DFT results

Crystal & Symmetry & Theory & Result \\
\hline
Mg3TaPt12 & P4/mmm & r2SCAN & ΔEf -0.7 eV/atom \\
CdSbAs & P3m1 & r2SCAN+rVV10 & K0 54 GPa \\